Relaxed structures from a DFT study of N on S's site in Ge4SeS3 (P-1)

They can include metastable forms and reference structures, such as a clean host or a free molecule. Learned potentials proposed many of the starting structures, and made any amorphous part.

A periodic cell (Ge72NS53Se18, atomic moments summing to 0.7 μB), relaxed in r2SCAN+rVV10:
144
Lattice="6.8548 8.5378 -10.6638 6.9353 8.5062 10.6651 10.3842 -8.4173 -10.6642" pbc="T T T"
Ge 14.607 1.17 -17.433
Ge 18.845 4.766 -14.66
Ge 14.247 -0.909 -14.641
Ge 16.475 1.875 -14.637
Ge 13.091 4.74 -14.635
Se 14.375 -3.436 -14.376
Se 13.218 2.217 -14.401
Se 18.986 2.243 -14.391
S 16.611 -0.535 -14.326
S 15.45 5.102 -14.313
S 21.214 5.143 -14.321
S 13.747 -0.586 -12.276
S 10.305 2.244 -12.252
S 16.07 2.274 -12.262
S 12.587 5.06 -12.27
S 18.357 5.094 -12.286
S 11.45 -3.399 -12.248
Ge 11.358 -0.978 -11.967
Ge 10.2 4.663 -11.965
Ge 15.974 4.691 -11.964
Ge 13.702 1.831 -11.915
Ge 12.533 7.476 -11.905
Ge 18.302 7.507 -11.912
Ge 10.561 -6.994 -9.383
Ge 9.318 -1.714 -9.446
Ge 15.011 -1.699 -9.438
Ge 11.643 1.111 -9.36
Ge 17.388 1.151 -9.374
Ge 8.146 3.946 -9.418
Ge 13.906 3.986 -9.426
Ge 19.681 4.037 -9.429
Ge 10.478 6.77 -9.359
Ge 16.244 6.804 -9.371
Ge 22.049 6.9 -9.38
Ge 12.489 -4.636 -9.344
S 12.652 -2.115 -9.084
S 9.255 0.697 -9.08
S 15.003 0.743 -9.072
S 11.537 3.54 -9.091
S 17.306 3.578 -9.101
S 8.094 6.359 -9.062
S 13.855 6.404 -9.065
S 19.642 6.454 -9.074
S 10.384 9.184 -9.06
S 16.15 9.225 -9.093
S 21.932 9.308 -9.098
N 10.7 -5.145 -8.808
S 7.7 -4.989 -7.1
Ge 10.136 -4.741 -7.003
Se 9.832 -2.184 -6.996
S 6.394 0.675 -7.017
S 12.147 0.718 -7.003
S 5.228 6.346 -7.027
S 10.997 6.347 -7.008
S 16.771 6.394 -7.019
Se 8.633 3.538 -6.933
Se 14.4 3.597 -6.941
Se 7.49 9.176 -6.935
Se 13.245 9.247 -6.938
Se 19.016 9.295 -6.937
Ge 6.548 -1.731 -6.734
Ge 12.296 -1.702 -6.746
Ge 8.766 1.014 -6.713
Ge 14.516 1.067 -6.707
Ge 5.357 3.943 -6.73
Ge 11.142 3.939 -6.726
Ge 16.909 3.987 -6.735
Ge 7.601 6.677 -6.697
Ge 13.365 6.719 -6.702
Ge 19.143 6.768 -6.714
Ge 9.982 9.604 -6.685
Ge 15.757 9.636 -6.731
Ge 14.217 -0.992 -3.952
Ge 5.043 1.858 -3.956
Ge 10.815 1.882 -3.973
Ge 16.593 1.919 -3.972
Ge 13.027 4.657 -3.959
Ge 9.634 7.541 -3.967
Ge 15.411 7.577 -3.982
Ge 17.642 10.34 -3.952
Ge 14.24 13.234 -3.961
Ge 8.446 -1.038 -3.947
Ge 7.253 4.625 -3.94
Ge 18.807 4.683 -3.949
Ge 11.864 10.319 -3.944
Se 5.183 -0.667 -3.725
Se 10.951 -0.642 -3.732
Se 16.726 -0.602 -3.714
S 13.179 2.256 -3.658
Se 9.762 5.013 -3.727
Se 15.535 5.048 -3.746
S 12.001 7.911 -3.66
S 17.776 7.937 -3.661
Se 14.375 10.707 -3.73
S 16.608 13.593 -3.653
S 7.409 2.221 -3.647
S 18.948 2.29 -3.627
S 2.279 -0.643 -1.564
S 8.048 -0.617 -1.581
S 13.813 -0.576 -1.584
S 4.555 2.17 -1.589
S 10.328 2.206 -1.609
S 16.083 2.26 -1.61
S 6.848 5.044 -1.574
S 12.636 5.072 -1.593
S 9.136 7.864 -1.601
S 14.917 7.888 -1.619
S 11.459 10.727 -1.575
S 13.742 13.556 -1.596
Ge 2.171 1.774 -1.253
Ge 7.944 1.802 -1.296
Ge 13.703 1.845 -1.3
Ge 16.02 4.67 -1.268
Ge 6.747 7.466 -1.304
Ge 12.531 7.491 -1.309
Ge 11.355 13.15 -1.299
Ge 4.48 4.588 -1.218
Ge 10.267 4.622 -1.248
Ge 9.088 10.281 -1.239
Ge 14.871 10.306 -1.248
Ge 13.694 15.973 -1.216
Ge 5.889 1.095 1.246
Ge 11.675 1.128 1.247
Ge 10.467 6.788 1.243
Ge 8.214 3.918 1.289
Ge 14.009 3.947 1.26
Ge 12.799 9.604 1.299
S 5.84 3.509 1.605
S 11.633 3.547 1.59
S 8.099 6.34 1.576
S 13.883 6.366 1.564
S 10.409 9.204 1.601
S 12.701 12.024 1.577
S 3.008 3.448 3.646
S 8.769 3.502 3.638
S 7.54 9.161 3.645
Se 5.176 6.357 3.708
Se 10.973 6.392 3.721
Se 9.78 12.056 3.722
Ge 7.679 6.755 3.937
Ge 5.342 3.833 3.967
Ge 11.134 3.869 3.951
Ge 9.909 9.528 3.962
Ge 9.608 7.459 6.73

A periodic cell (Ge72NS53Se18, charge +1), relaxed in r2SCAN+rVV10:
144
Lattice="6.8548 8.5378 -10.6638 6.9353 8.5062 10.6651 10.3842 -8.4173 -10.6642" pbc="T T T"
Ge 14.623 1.159 -17.425
Ge 18.849 4.766 -14.671
Ge 14.248 -0.905 -14.648
Ge 16.476 1.883 -14.649
Ge 13.087 4.748 -14.64
Se 14.368 -3.431 -14.371
Se 13.209 2.224 -14.398
Se 18.984 2.246 -14.389
S 16.61 -0.523 -14.329
S 15.444 5.114 -14.31
S 21.21 5.146 -14.322
S 11.438 -3.396 -12.258
S 13.741 -0.581 -12.286
S 10.299 2.243 -12.254
S 16.064 2.279 -12.277
S 12.579 5.066 -12.278
S 18.35 5.096 -12.301
Ge 11.357 -0.976 -11.971
Ge 10.199 4.661 -11.961
Ge 15.973 4.693 -11.966
Ge 13.7 1.834 -11.916
Ge 12.529 7.479 -11.901
Ge 18.3 7.506 -11.912
Ge 9.325 -1.72 -9.459
Ge 10.573 -7.004 -9.397
Ge 12.506 -4.645 -9.351
Ge 15.031 -1.711 -9.447
Ge 11.658 1.092 -9.366
Ge 17.405 1.14 -9.379
Ge 8.16 3.935 -9.417
Ge 13.924 3.969 -9.423
Ge 19.701 4.025 -9.429
Ge 10.495 6.752 -9.36
Ge 16.262 6.793 -9.371
Ge 22.066 6.888 -9.383
S 12.674 -2.137 -9.081
S 9.27 0.686 -9.081
S 15.023 0.729 -9.072
S 11.556 3.519 -9.089
S 17.325 3.567 -9.104
S 8.115 6.343 -9.056
S 13.875 6.388 -9.059
S 19.661 6.441 -9.073
S 16.175 9.215 -9.086
S 21.963 9.299 -9.089
S 10.412 9.164 -9.049
N 10.724 -5.164 -8.806
S 7.723 -5.002 -7.114
Ge 10.138 -4.746 -7.006
Se 9.851 -2.204 -7.008
S 6.404 0.662 -7.016
S 12.163 0.693 -7.007
S 5.242 6.332 -7.033
S 11.016 6.33 -7.012
S 16.791 6.377 -7.02
Se 7.518 9.159 -6.968
Se 8.65 3.522 -6.936
Se 14.418 3.578 -6.942
Se 13.264 9.233 -6.946
Se 19.039 9.281 -6.946
Ge 6.556 -1.742 -6.727
Ge 12.314 -1.723 -6.743
Ge 8.774 0.999 -6.71
Ge 14.532 1.049 -6.707
Ge 5.372 3.929 -6.728
Ge 11.16 3.921 -6.726
Ge 16.929 3.969 -6.738
Ge 7.612 6.661 -6.695
Ge 13.382 6.705 -6.699
Ge 19.162 6.752 -6.712
Ge 10 9.588 -6.682
Ge 15.772 9.624 -6.726
Ge 14.217 -0.989 -3.956
Ge 5.037 1.861 -3.956
Ge 10.809 1.886 -3.975
Ge 16.593 1.923 -3.978
Ge 13.022 4.661 -3.96
Ge 18.805 4.684 -3.955
Ge 9.632 7.546 -3.973
Ge 15.407 7.585 -3.985
Ge 17.634 10.35 -3.954
Ge 14.241 13.24 -3.965
Ge 8.442 -1.027 -3.947
Ge 7.248 4.627 -3.942
Ge 11.862 10.325 -3.948
Se 5.181 -0.661 -3.72
Se 10.948 -0.638 -3.729
Se 16.724 -0.596 -3.71
S 13.17 2.261 -3.651
Se 9.754 5.02 -3.716
Se 15.526 5.059 -3.729
S 11.998 7.917 -3.658
S 17.772 7.946 -3.659
Se 14.369 10.713 -3.723
S 7.399 2.227 -3.639
S 18.942 2.296 -3.603
S 16.606 13.603 -3.648
S 2.273 -0.64 -1.563
S 8.041 -0.612 -1.582
S 13.809 -0.572 -1.591
S 4.548 2.177 -1.587
S 10.323 2.213 -1.611
S 16.076 2.263 -1.618
S 6.84 5.048 -1.576
S 12.625 5.076 -1.597
S 9.133 7.865 -1.605
S 14.911 7.889 -1.622
S 11.456 10.728 -1.579
S 13.737 13.559 -1.6
Ge 7.945 1.805 -1.288
Ge 13.701 1.846 -1.3
Ge 16.018 4.667 -1.26
Ge 6.746 7.47 -1.306
Ge 12.526 7.495 -1.309
Ge 11.354 13.148 -1.297
Ge 2.176 1.768 -1.236
Ge 4.475 4.595 -1.214
Ge 10.259 4.625 -1.242
Ge 9.088 10.279 -1.237
Ge 14.867 10.306 -1.245
Ge 13.689 15.972 -1.215
Ge 5.911 1.085 1.245
Ge 11.694 1.121 1.236
Ge 14.015 3.945 1.247
Ge 10.482 6.779 1.239
Ge 8.23 3.911 1.287
Ge 12.812 9.596 1.298
S 5.861 3.496 1.608
S 11.65 3.536 1.598
S 8.117 6.33 1.577
S 13.898 6.357 1.567
S 10.424 9.194 1.601
S 12.717 12.014 1.579
S 3.025 3.428 3.62
S 8.782 3.489 3.633
S 7.554 9.147 3.64
Se 5.196 6.342 3.694
Se 10.983 6.385 3.717
Se 9.797 12.044 3.721
Ge 7.695 6.743 3.937
Ge 5.357 3.823 3.966
Ge 11.14 3.864 3.961
Ge 9.921 9.516 3.961
Ge 9.607 7.468 6.73

A periodic cell (Ge72NS53Se18, charge -1), relaxed in r2SCAN+rVV10:
144
Lattice="6.8548 8.5378 -10.6638 6.9353 8.5062 10.6651 10.3842 -8.4173 -10.6642" pbc="T T T"
Ge 14.574 1.197 -17.426
Ge 16.504 1.853 -14.66
Ge 18.86 4.766 -14.661
Ge 14.257 -0.91 -14.631
Ge 13.097 4.742 -14.644
Se 14.388 -3.437 -14.387
Se 13.231 2.217 -14.411
S 16.625 -0.554 -14.321
S 15.462 5.097 -14.335
S 21.232 5.139 -14.324
S 13.752 -0.594 -12.263
S 10.307 2.236 -12.265
S 16.08 2.261 -12.271
S 12.589 5.059 -12.273
S 18.362 5.087 -12.276
S 11.463 -3.412 -12.249
Ge 11.362 -0.987 -11.964
Ge 10.202 4.657 -11.974
Ge 15.976 4.681 -11.98
Ge 13.711 1.825 -11.92
Ge 12.529 7.474 -11.916
Ge 18.301 7.498 -11.918
Ge 10.555 -6.962 -9.382
Ge 12.466 -4.622 -9.353
Ge 9.319 -1.7 -9.429
Ge 14.996 -1.689 -9.428
Ge 11.648 1.131 -9.363
Ge 17.39 1.164 -9.375
Ge 8.146 3.974 -9.428
Ge 13.906 4 -9.434
Ge 19.682 4.053 -9.436
Ge 10.464 6.803 -9.368
Ge 16.239 6.815 -9.376
Ge 22.039 6.933 -9.374
S 12.631 -2.08 -9.087
S 9.259 0.721 -9.097
S 15.004 0.757 -9.084
S 11.534 3.565 -9.095
S 17.304 3.594 -9.094
S 8.083 6.386 -9.084
S 13.85 6.418 -9.084
S 19.631 6.467 -9.085
S 10.352 9.216 -9.073
S 16.139 9.237 -9.099
S 21.903 9.337 -9.095
N 10.663 -5.099 -8.849
S 7.662 -4.965 -7.083
Ge 10.157 -4.744 -7.008
Se 9.806 -2.152 -6.989
S 6.39 0.684 -7.019
S 12.137 0.749 -7.003
S 5.216 6.36 -7.019
S 10.986 6.369 -7.009
S 16.76 6.399 -7.019
Se 8.622 3.549 -6.945
Se 14.388 3.603 -6.947
Se 7.456 9.196 -6.896
Se 13.221 9.258 -6.938
Se 18.976 9.293 -6.931
Ge 6.542 -1.725 -6.74
Ge 12.272 -1.677 -6.748
Ge 8.77 1.018 -6.732
Ge 14.513 1.073 -6.718
Ge 5.345 3.959 -6.73
Ge 11.128 3.963 -6.73
Ge 16.897 3.996 -6.729
Ge 7.592 6.698 -6.715
Ge 13.356 6.733 -6.715
Ge 19.135 6.767 -6.72
Ge 9.95 9.621 -6.681
Ge 15.736 9.637 -6.737
Ge 8.464 -1.044 -3.967
Ge 14.235 -0.999 -3.959
Ge 5.039 1.862 -3.955
Ge 10.817 1.888 -3.974
Ge 16.589 1.927 -3.961
Ge 7.266 4.626 -3.951
Ge 13.044 4.654 -3.97
Ge 18.819 4.685 -3.954
Ge 9.635 7.549 -3.965
Ge 15.417 7.582 -3.982
Ge 11.873 10.317 -3.958
Ge 17.655 10.339 -3.968
Ge 14.238 13.239 -3.962
Se 5.19 -0.665 -3.74
Se 10.97 -0.64 -3.746
Se 16.741 -0.595 -3.722
S 7.411 2.22 -3.662
S 13.187 2.253 -3.665
S 18.953 2.29 -3.653
Se 9.777 5.019 -3.732
Se 15.552 5.055 -3.747
S 12.008 7.91 -3.664
S 17.787 7.936 -3.668
Se 8.627 10.661 -3.727
Se 14.385 10.709 -3.737
S 16.611 13.592 -3.663
S 2.277 -0.653 -1.579
S 8.048 -0.627 -1.599
S 13.818 -0.589 -1.59
S 4.553 2.169 -1.586
S 10.326 2.199 -1.605
S 16.092 2.251 -1.592
S 6.858 5.029 -1.581
S 12.648 5.062 -1.602
S 9.142 7.856 -1.593
S 14.921 7.882 -1.612
S 11.465 10.719 -1.587
S 13.749 13.551 -1.59
Ge 2.164 1.77 -1.274
Ge 7.939 1.795 -1.307
Ge 13.707 1.835 -1.297
Ge 10.273 4.615 -1.251
Ge 16.025 4.666 -1.259
Ge 6.75 7.454 -1.299
Ge 12.535 7.484 -1.308
Ge 14.869 10.3 -1.254
Ge 11.36 13.146 -1.303
Ge 4.481 4.587 -1.222
Ge 9.088 10.275 -1.242
Ge 13.689 15.97 -1.22
Ge 5.863 1.117 1.243
Ge 11.676 1.131 1.246
Ge 10.461 6.797 1.241
Ge 8.205 3.925 1.282
Ge 14.016 3.952 1.283
Ge 12.803 9.621 1.296
S 5.824 3.531 1.58
S 11.622 3.552 1.564
S 8.086 6.351 1.573
S 13.868 6.385 1.564
S 10.412 9.216 1.586
S 12.7 12.045 1.576
S 8.751 3.5 3.638
S 7.535 9.166 3.647
S 2.982 3.462 3.686
Se 5.165 6.363 3.715
Se 10.963 6.396 3.715
Se 9.771 12.055 3.716
Ge 5.321 3.834 3.949
Ge 11.125 3.866 3.922
Ge 7.669 6.759 3.936
Ge 9.907 9.527 3.951
Ge 9.614 7.458 6.717

A periodic cell (Ge32NS23Se8, atomic moments summing to 0.7 μB), relaxed in r2SCAN+rVV10 with forces of up to 0.36 eV/Å left:
64
Lattice="2.3529 -11.3034 -0.0003 -11.5463 -0.0593 -0.0006 -3.515 2.8268 -10.6645" pbc="T T T"
Ge -12.517 -7.262 -9.482
Ge -10.482 -4.721 -9.471
Ge -4.586 -4.552 -9.484
Ge -8.09 -1.777 -9.502
Ge -2.313 -1.69 -9.488
Ge -6.856 -7.435 -9.43
Ge -11.471 1.04 -9.39
Ge -5.693 1.065 -9.433
N -12.481 -5.185 -9.214
S -9.219 -7.859 -9.063
S -3.397 -7.822 -9.141
S -6.935 -5.004 -9.116
S -10.441 -2.243 -9.108
S -4.654 -2.164 -9.134
S -13.889 0.647 -9.144
S -8.108 0.653 -9.117
Ge -1.414 -4.778 -7.254
S -3.86 -5.027 -7.245
S -9.776 -5.035 -7.072
Se -1.745 -2.207 -7.096
S -5.169 0.645 -7.057
Se -6.328 -7.773 -6.952
Se -7.546 -2.145 -7.002
S -10.963 0.619 -7.041
Se -0.578 -7.744 -6.948
Ge -3.794 -7.404 -6.801
Ge -7.407 -4.659 -6.75
Ge -2.797 1.018 -6.766
Ge -9.636 -7.4 -6.652
Ge -10.819 -1.794 -6.746
Ge -5.04 -1.751 -6.729
Ge -8.584 0.994 -6.748
Ge -4.082 -9.491 -3.978
Ge -1.82 -6.738 -4.005
Ge -11.109 -4 -4.004
Ge -5.369 -3.849 -3.96
Ge -8.892 -1.159 -3.958
Ge -3.134 -1.071 -3.955
Ge -9.962 -9.464 -3.878
Ge -7.813 -6.743 -3.863
Se -12.172 -0.727 -3.772
Se -6.376 -0.725 -3.751
S -7.581 -9.139 -3.655
Se -5.261 -6.358 -3.722
S -2.997 -3.477 -3.68
S -1.71 -9.141 -3.618
S -8.74 -3.559 -3.611
Se -10.96 -6.421 -3.512
S -4.616 -9.158 -1.616
S -2.337 -6.292 -1.616
S -5.855 -3.503 -1.588
S -0.082 -3.476 -1.625
S -9.285 -0.692 -1.602
S -3.505 -0.67 -1.571
S 1.208 -9.228 -1.436
S -8.03 -6.357 -1.443
Ge -6.993 -9.584 -1.327
Ge -2.45 -3.885 -1.34
Ge -0.138 -1.063 -1.283
Ge -1.203 -9.546 -1.244
Ge -4.678 -6.735 -1.246
Ge -8.233 -3.947 -1.248
Ge -5.894 -1.08 -1.247
Ge -9.986 -7.177 -0.169

A periodic cell (Ge32NS23Se8, charge +1), relaxed in HSE06:
64
Lattice="2.3529 -11.3034 -0.0003 -11.5463 -0.0593 -0.0006 -3.515 2.8268 -10.6645" pbc="T T T"
Ge -8.104 -1.782 -9.455
Ge -2.26 -1.754 -9.455
Ge -6.788 -7.424 -9.413
Ge -12.542 -7.109 -9.394
Ge -10.614 -4.705 -9.357
Ge -4.521 -4.577 -9.444
Ge -5.661 1.08 -9.398
Ge -11.421 0.985 -9.348
S -3.36 -7.791 -9.081
S -10.474 -2.244 -9.063
S -4.628 -2.189 -9.089
S -13.826 0.583 -9.087
S -8.077 0.657 -9.1
S -9.137 -7.892 -9.029
S -6.844 -5.02 -9.037
N -12.34 -5.299 -8.765
S -9.692 -5.079 -7.122
S -3.808 -5.051 -7.141
Ge -1.467 -4.735 -7.052
S -5.16 0.661 -7.053
Se -0.486 -7.837 -7.034
Se -1.718 -2.24 -6.976
Se -7.556 -2.136 -6.972
S -10.922 0.612 -7.002
Se -6.276 -7.791 -6.948
Ge -3.765 -7.424 -6.761
Ge -9.551 -7.446 -6.696
Ge -7.38 -4.644 -6.691
Ge -10.785 -1.793 -6.713
Ge -5.054 -1.734 -6.717
Ge -2.777 0.95 -6.739
Ge -8.532 0.969 -6.74
Ge -9.914 -9.524 -3.973
Ge -4.178 -9.481 -3.986
Ge -1.984 -6.673 -3.985
Ge -11.148 -3.84 -3.962
Ge -7.739 -6.746 -3.936
Ge -5.358 -3.819 -3.926
Ge -8.887 -1.072 -3.942
Ge -3.109 -1.061 -3.934
S -1.829 -9.06 -3.664
Se -11.021 -6.374 -3.738
Se -5.247 -6.344 -3.667
Se -12.132 -0.741 -3.725
Se -6.362 -0.703 -3.749
S -8.777 -3.479 -3.649
S -2.997 -3.453 -3.609
S -7.584 -9.12 -3.544
S -4.65 -9.15 -1.603
S 1.093 -9.079 -1.624
S -8.186 -6.292 -1.597
S -2.393 -6.27 -1.627
S -5.867 -3.49 -1.585
S -0.074 -3.471 -1.602
S -9.248 -0.673 -1.559
S -3.497 -0.607 -1.579
Ge -1.268 -9.497 -1.309
Ge 1.011 -6.685 -1.289
Ge -8.262 -3.871 -1.306
Ge -2.466 -3.852 -1.283
Ge -6.997 -9.584 -1.216
Ge -4.733 -6.751 -1.206
Ge -11.634 -1.102 -1.235
Ge -5.875 -1.063 -1.25

A periodic cell (Ge32NS23Se8, net moment 1 μB), relaxed in HSE06 with forces of up to 0.24 eV/Å left:
64
Lattice="2.3529 -11.3034 -0.0003 -11.5463 -0.0593 -0.0006 -3.515 2.8268 -10.6645" pbc="T T T"
Ge -6.829 -7.442 -9.393
Ge -12.558 -7.116 -9.354
Ge -4.527 -4.605 -9.427
Ge -8.11 -1.788 -9.429
Ge -2.264 -1.762 -9.44
Ge -5.696 1.1 -9.385
Ge -10.633 -4.745 -9.327
Ge -11.446 0.997 -9.34
S -3.44 -7.79 -9.077
S -6.876 -5.016 -9.062
S -10.473 -2.223 -9.053
S -4.63 -2.193 -9.085
S -13.849 0.576 -9.074
S -8.103 0.655 -9.082
S -9.202 -7.883 -9.044
N -12.399 -5.275 -8.764
S -3.849 -5.049 -7.082
Ge -1.536 -4.705 -7.103
S -9.731 -5.055 -7.048
S -10.947 0.612 -6.996
S -5.175 0.651 -7.044
Se -6.333 -7.784 -6.911
Se -0.558 -7.807 -6.942
Se -1.721 -2.236 -6.936
Se -7.559 -2.139 -6.948
Ge -3.804 -7.452 -6.744
Ge -9.596 -7.436 -6.692
Ge -7.39 -4.666 -6.714
Ge -10.763 -1.79 -6.719
Ge -5.054 -1.744 -6.728
Ge -8.562 0.98 -6.725
Ge -2.804 0.976 -6.729
Ge -9.909 -9.535 -3.954
Ge -4.153 -9.503 -3.962
Ge -1.935 -6.714 -3.967
Ge -11.108 -3.875 -3.958
Ge -8.864 -1.115 -3.955
Ge -7.691 -6.777 -3.947
Ge -5.323 -3.853 -3.93
Ge -3.091 -1.095 -3.939
Se -10.96 -6.41 -3.767
S -1.787 -9.11 -3.679
Se -5.183 -6.382 -3.72
S -8.741 -3.515 -3.652
Se -12.121 -0.761 -3.726
Se -6.345 -0.733 -3.746
S -7.553 -9.168 -3.64
S -2.961 -3.482 -3.613
S -4.611 -9.184 -1.598
S 1.133 -9.113 -1.601
S -8.111 -6.34 -1.586
S -2.321 -6.305 -1.601
S -5.821 -3.518 -1.583
S -0.028 -3.492 -1.594
S -9.243 -0.699 -1.591
S -3.49 -0.636 -1.592
Ge -7 -9.584 -1.287
Ge -1.252 -9.517 -1.327
Ge -10.486 -6.759 -1.308
Ge -8.212 -3.917 -1.305
Ge -2.421 -3.887 -1.281
Ge -5.86 -1.092 -1.253
Ge -4.689 -6.769 -1.236
Ge -11.613 -1.122 -1.24

A periodic cell (Ge32NS23Se8, charge -1), relaxed in HSE06:
64
Lattice="2.3529 -11.3034 -0.0003 -11.5463 -0.0593 -0.0006 -3.515 2.8268 -10.6645" pbc="T T T"
Ge -6.857 -7.443 -9.376
Ge -4.515 -4.625 -9.37
Ge -8.13 -1.792 -9.402
Ge -2.261 -1.75 -9.396
Ge -5.706 1.107 -9.358
Ge -12.548 -7.105 -9.32
Ge -10.653 -4.756 -9.325
Ge -11.474 1.02 -9.334
S -3.456 -7.79 -9.073
S -6.89 -5.029 -9.068
S -10.49 -2.212 -9.053
S -4.642 -2.194 -9.078
S -13.865 0.606 -9.077
S -8.112 0.648 -9.06
S -9.233 -7.867 -9.049
N -12.431 -5.248 -8.803
S -3.882 -5.026 -7.087
S -9.714 -5.067 -6.982
Ge -1.392 -4.806 -6.987
Se -1.762 -2.205 -6.961
S -10.971 0.636 -6.988
S -5.172 0.646 -7.024
Se -6.365 -7.793 -6.898
Se -7.557 -2.156 -6.933
Se -0.562 -7.828 -6.846
Ge -9.607 -7.442 -6.668
Ge -3.833 -7.393 -6.749
Ge -7.376 -4.686 -6.716
Ge -10.842 -1.778 -6.725
Ge -5.045 -1.754 -6.735
Ge -8.595 0.984 -6.708
Ge -2.79 0.964 -6.721
Ge -1.922 -6.761 -3.974
Ge -11.102 -3.886 -3.965
Ge -9.923 -9.537 -3.934
Ge -4.139 -9.518 -3.936
Ge -7.696 -6.774 -3.935
Ge -5.309 -3.866 -3.936
Ge -8.87 -1.128 -3.937
Ge -3.088 -1.112 -3.933
Se -10.962 -6.415 -3.731
Se -5.188 -6.388 -3.706
Se -12.128 -0.762 -3.697
Se -6.354 -0.742 -3.713
S -7.564 -9.164 -3.614
S -1.777 -9.157 -3.614
S -8.732 -3.521 -3.624
S -2.949 -3.502 -3.609
S -4.625 -9.181 -1.576
S 1.135 -9.123 -1.574
S -8.107 -6.339 -1.57
S -2.316 -6.319 -1.591
S -5.81 -3.526 -1.575
S -0.033 -3.492 -1.585
S -9.254 -0.698 -1.571
S -3.486 -0.666 -1.571
Ge -7.01 -9.585 -1.255
Ge -1.246 -9.547 -1.264
Ge -10.484 -6.765 -1.257
Ge -8.201 -3.919 -1.273
Ge -2.416 -3.907 -1.267
Ge -4.677 -6.765 -1.213
Ge -11.623 -1.137 -1.202
Ge -5.852 -1.111 -1.223

A periodic cell (Ge32NS23Se8, net moment 1 μB), relaxed in HSE06 with forces of up to 0.19 eV/Å left:
64
Lattice="2.3529 -11.3034 -0.0003 -11.5463 -0.0593 -0.0006 -3.515 2.8268 -10.6645" pbc="T T T"
Ge -6.828 -7.45 -9.382
Ge -12.557 -7.146 -9.362
Ge -4.541 -4.608 -9.424
Ge -8.111 -1.796 -9.422
Ge -2.269 -1.757 -9.43
Ge -5.701 1.083 -9.374
Ge -10.614 -4.748 -9.335
Ge -11.454 0.984 -9.325
S -3.428 -7.802 -9.077
S -4.635 -2.196 -9.072
S -13.855 0.582 -9.055
S -8.103 0.642 -9.066
S -9.196 -7.896 -9.028
S -6.885 -5.03 -9.041
S -10.474 -2.239 -9.048
N -12.409 -5.276 -8.801
S -3.853 -5.055 -7.088
Ge -1.524 -4.719 -7.12
S -9.736 -5.064 -7.031
S -10.942 0.608 -6.977
S -5.18 0.656 -7.024
Se -6.333 -7.804 -6.901
Se -0.558 -7.81 -6.922
Se -7.568 -2.156 -6.936
Se -1.728 -2.24 -6.936
Ge -3.804 -7.454 -6.748
Ge -9.6 -7.443 -6.677
Ge -7.397 -4.676 -6.688
Ge -10.776 -1.798 -6.713
Ge -5.064 -1.742 -6.715
Ge -8.559 0.964 -6.703
Ge -2.808 0.973 -6.704
Ge -9.917 -9.542 -3.944
Ge -4.155 -9.508 -3.947
Ge -7.701 -6.781 -3.924
Ge -1.939 -6.73 -3.936
Ge -11.113 -3.88 -3.943
Ge -5.324 -3.856 -3.922
Ge -8.865 -1.125 -3.926
Ge -3.087 -1.106 -3.915
Se -10.967 -6.411 -3.735
Se -5.194 -6.379 -3.701
Se -12.121 -0.763 -3.702
Se -6.348 -0.731 -3.721
S -7.563 -9.172 -3.623
S -1.789 -9.128 -3.646
S -8.743 -3.528 -3.629
S -2.962 -3.497 -3.596
S -4.619 -9.181 -1.583
S 1.135 -9.122 -1.582
S -8.118 -6.343 -1.566
S -2.335 -6.31 -1.574
S -5.824 -3.525 -1.569
S -0.034 -3.496 -1.575
S -9.253 -0.7 -1.568
S -3.497 -0.649 -1.568
Ge -7.004 -9.585 -1.269
Ge -1.25 -9.529 -1.294
Ge -10.488 -6.773 -1.274
Ge -8.211 -3.917 -1.279
Ge -2.423 -3.889 -1.259
Ge -4.701 -6.772 -1.212
Ge -11.622 -1.13 -1.211
Ge -5.867 -1.102 -1.224

A periodic cell (Ge32NS23Se8, charge +1), relaxed in DD-RSH-CAM:
64
Lattice="2.3529 -11.3034 -0.0003 -11.5463 -0.0593 -0.0006 -3.515 2.8268 -10.6645" pbc="T T T"
Ge -4.523 -4.578 -9.453
Ge -8.109 -1.782 -9.468
Ge -2.262 -1.752 -9.466
Ge -6.791 -7.424 -9.423
Ge -12.545 -7.103 -9.397
Ge -10.622 -4.704 -9.361
Ge -11.421 0.984 -9.354
Ge -5.659 1.08 -9.405
S -3.36 -7.789 -9.083
S -10.479 -2.246 -9.066
S -4.633 -2.188 -9.094
S -13.829 0.587 -9.096
S -8.078 0.658 -9.108
S -9.141 -7.892 -9.034
S -6.847 -5.019 -9.042
N -12.34 -5.298 -8.772
S -3.804 -5.049 -7.15
S -9.691 -5.079 -7.125
Ge -1.455 -4.744 -7.053
S -5.16 0.662 -7.052
Se -0.489 -7.838 -7.032
Se -1.723 -2.24 -6.982
Se -7.56 -2.133 -6.975
S -10.923 0.613 -7.001
Se -6.28 -7.788 -6.95
Ge -3.764 -7.422 -6.758
Ge -9.551 -7.448 -6.693
Ge -7.379 -4.645 -6.688
Ge -10.789 -1.794 -6.708
Ge -5.053 -1.734 -6.713
Ge -2.775 0.946 -6.739
Ge -8.531 0.967 -6.74
Ge -9.914 -9.524 -3.977
Ge -4.179 -9.481 -3.989
Ge -1.987 -6.672 -3.991
Ge -11.15 -3.838 -3.966
Ge -7.742 -6.744 -3.94
Ge -5.357 -3.819 -3.927
Ge -8.888 -1.071 -3.945
Ge -3.109 -1.06 -3.937
S -1.83 -9.059 -3.661
Se -11.019 -6.376 -3.735
Se -5.244 -6.348 -3.663
Se -12.127 -0.744 -3.723
Se -6.357 -0.707 -3.75
S -8.776 -3.48 -3.649
S -2.996 -3.453 -3.607
S -7.584 -9.118 -3.537
S -4.647 -9.151 -1.599
S 1.094 -9.081 -1.62
S -8.184 -6.292 -1.594
S -2.39 -6.269 -1.625
S -5.866 -3.491 -1.578
S -0.073 -3.473 -1.597
S -9.242 -0.673 -1.554
S -3.492 -0.608 -1.573
Ge -1.268 -9.496 -1.299
Ge 1.012 -6.685 -1.28
Ge -8.263 -3.869 -1.299
Ge -2.466 -3.851 -1.275
Ge -6.997 -9.583 -1.204
Ge -4.73 -6.751 -1.193
Ge -11.63 -1.102 -1.222
Ge -5.872 -1.062 -1.239
